GaTiTaO6 (space group P42nm); r2SCAN meta-GGA; theoretical density 6.81 g/cm3; energy relative to competing phases 24 meV/atom; atomisation energy per atom 6.49 eV/atom